First-principles data

Q: What does r2SCAN give for the Mössbauer hyperfine parameters of 193Ir in intermetallic Li6Ir2Ga (space group R-3m)?
A: The Mössbauer quadrupole splitting of iridium is -1.10 mm/s, the Vzz(Ir) is -7.16 ×10²¹ V/m² and the EFG asymmetry (Ir) is 0.00.

Task: estimate the r2SCAN+rVV10 with HSE06 band edges result for PtTe2/PbI2 monolayer (remark: this method failed a lab check: a barrier's change between two contacts, against spectra).
Answer: φBn 0.027 eV

Task: estimate the r2SCAN with spin–orbit coupling result for electrons in BiTeSe3 (space group P21/m) (remark: The undoped crystal's own electrons and holes change the coefficient by 10 μV/K or more up to 10²¹ per cm³ at 300 K, up to 10²¹ at 600 K and up to 10²¹ at 900 K, and the second set's often at heavier doping and lower temperature too. Those values hang on the overlap, and on giving electrons and holes the same relaxation time. r2SCAN can close a real gap. HSE06 gives these bands no gap).
Answer: Seebeck coefficient at 900 K and a carrier concentration of 1e+18 cm⁻³ -4 μV/K, Seebeck coefficient at 900 K and a carrier concentration of 1e+19 cm⁻³ -4 μV/K, Seebeck coefficient at 900 K and a carrier concentration of 1e+20 cm⁻³ -4 μV/K and Seebeck coefficient at 900 K and a carrier concentration of 1e+21 cm⁻³ -3 μV/K

Task: estimate the r2SCAN with spin–orbit coupling result for intermetallic NiIrAu (space group P4/nmm).
Answer: orbital moment per Ir atom (M ∥ c) 0.070 Bohr magnetons, nickel orbital moment m_orb for S ∥ a 0.035 Bohr magnetons and iridium orbital moment m_orb for S ∥ a 0.048 Bohr magnetons